First-principles data

With GGA-PBEsol, we obtain for Al on the Co site (next to 9 Co and 3 Pd) in CoPd in P-6m2 (25% Al substitution) a lattice constant a of 2.701 Å, a lattice constant c of 16.58 Å, a mean distance from the doped site to its 12 nearest neighbours of 2.603 Å and a change in volume per atom of 2.756 %.